First-principles data

According to rev-vdW-DF2, VHf$_2$Se$_4$Te$_2$ [C2/m, No. 12] (P = 6 GPa) has a mean density of states in a window of roughly ±0.2 eV centred on E$_F$ of 0.506 states/eV per atom, a spin polarization around the Fermi energy of 47.20 % and a maximum local spin moment of 1.259 μ_B.
According to PBEsol, InSiO3 [P-31m] (on the lattice of InGeO3) has a bulk modulus B of 85 GPa.
At the PBEsol level, MnAgS$_2$ [P6$_3$/mmc, No. 194] shows an average volume per atom of 16.7 Å^3/atom.
At the HSE06+D3(BJ) level, PAt$_3$ [R-3, No. 148] (biaxially strained by +1.5% in the (0001) plane) (remark: doubtful) shows an electron effective mass of 0.36 m0.
According to HSE06+D3(BJ), C6H14O5 [C2] (at 4.5 GPa) (remark: without LO-TO splitting) has a highest optical phonon frequency at Γ of 3398 1/cm.
At the PET-MAD-S 1.6 (machine-learned potential) level, AlCuAg$_2$Se$_4$ [I-4, No. 82] shows a bulk modulus B of 57 GPa.
According to PET-OMat-S (machine-learned potential), In$_2$ZnNi$_9$ [P4/mmm, No. 123] has a bulk modulus B of 161 GPa.
According to PBEsol, Ga$_2$InLa$_6$ [P-62m, No. 189] has a mean density of states in a window of roughly ±0.2 eV centred on E$_F$ of 0.858 states/eV per atom, a modulus of rigidity (Hill average) of 16.38 GPa, an E$_{VRH}$ of 44.02 GPa, a C11 of 67.87 GPa, a C12 of 43.98 GPa and a C13 of 34.97 GPa.
According to rev-vdW-DF2, SiSe (silicon monoselenide) [Cmc2$_1$, No. 36] has a modulus of rigidity (Hill average) of 19.15 GPa, an E$_{VRH}$ of 46.66 GPa and a ν$_H$ of 0.218.
According to r2SCANh, CrRbS$_2$ [C2/c, No. 15] (cell parameters taken from RbCrSe$_2$) has a net magnetization of 0.00 Bohr magnetons per atom.
At the SevenNet-0+D3(BJ) (machine-learned potential) level, ordered GaAs$_{0.2}$Sb$_{0.8}$ [I-4, No. 82] shows a bulk modulus B of 50 GPa.
At the SevenNet-0 (machine-learned potential) level, VNbLi$_2$S$_4$ [P-6m2, No. 187] shows a bulk modulus B of 69 GPa.